In$_{2}$Pd (111) (Fm$\bar{3}$m), 18.3 Å film / DFT-r2SCAN / γ$_{surf}$: 0.83 J/m²
MnVCa$_{2}$O$_{7}$ (Cm), Ca$_{i}$ (q = 0), 33-atom cell / DFT-HSE06 / computed maximum gap around the Fermi energy: 2.823 eV / computed HOMO-LUMO gap: 2.823 eV / net spin magnetic moment per cell: 8 Bohr magnetons / largest local magnetic moment (spin contribution): 2.470 Bohr magnetons
Ta4CoAl (P4/mcc), neutral Co-on-Al antisite, 24-atom cell, from the pure elements / DFT-r2SCAN / E$_{form}$: 0.51 eV
CuPd$_{2}$La$_{2}$ (100) (Immm), 4.5 Å film / HISS+SOC / vacuum work function: 2.89 eV
Hf2PtS4Se2 (P3m1), neutral Pt-on-Hf antisite (next to 6 S), 36-atom cell, from the pure elements / LAK (remark: doubtful: it includes the strain energy of another functional's geometry) / E$_{form}$: 4.88 eV
Fe5GaP (P4/mmm), neutral Fe-on-P antisite, 28-atom cell, from the pure elements / DFT-HSE06 (remark: doubtful: it includes the strain energy of another functional's geometry) / E$_{form}$: 2.32 eV
NiPdFe (P$\bar{6}$m2) / r2SCAN+rVV10 / total magnetic moment per atom: 1.36 μB/atom
CuPdCa$_{3}$, (010) surface slab, about 8 Å thick (on the ordered crystal's own axes), with Ba for the outermost Ca / WC / vacuum work function: 1.40 eV